First-principles data

## gaseous Ru(CO)4(thf), name: tetracarbonyl(tetrahydrofuran)ruthenium
G0W0@ωB97X-D3(BJ)//ωB97X-D3(BJ) results
remark: not checked against measurements
binding energy of occupied level 13 counted down from the HOMO, degenerate levels counted once: 16.0 eV
binding energy of occupied level 14 counted down from the HOMO, degenerate levels counted once: 17.9 eV
binding energy of occupied level 15 counted down from the HOMO, degenerate levels counted once: 18.3 eV
binding energy of occupied level 16 counted down from the HOMO, degenerate levels counted once: 18.7 eV
binding energy of occupied level 17 counted down from the HOMO, degenerate levels counted once: 20.7 eV
binding energy of occupied level 18 counted down from the HOMO, degenerate levels counted once: 20.7 eV

## (0001) surface of β-Si3N4 with 6.0 F/nm² and 6.0 NH/nm², Ta atom (bonded to 5 Cl, and to F of the surface) of intact adsorbed TaCl5, coverage 0.67 per nm²
r²SCAN on r²SCAN+rVV10 geometries results
remark: less sure, as electrons probably drifted into a level that the hole pulls down
Q_Bader of Ta (final state, incl. core-hole charge): 2.24 e
Bader electrons gained by the adsorbate upon core-hole creation (overestimates the charge transfer): 0.15

## Ni(CH2CHCH2)2 adsorbed on Al-terminated Ni2Al3(10-11)
detailed balance with unit sticking on r²SCAN+rVV10//rev-vdW-DF2 results
remark: the same calculation in rev-vdW-DF2 missed its lab check on binding energies; some starts fell apart, so it may be short-lived
base-10 logarithm of the desorption rate constant in s⁻¹ at 200 °C: -19.3
base-10 logarithm of the desorption rate constant in s⁻¹ at 300 °C: -13.0
base-10 logarithm of the desorption rate constant in s⁻¹ at 400 °C: -8.6

## an SnS-type monolayer of SnGeSSe (Ge and Se above, Sn and S below), in a form that is relaxed from a start with the two planes slid opposite ways, and the metals close together between the chalcogens, on the polar form's lattice
LDA results
remark: not checked against measurements
energy measured from that of the polar phase: 288.01 meV per 4-atom cell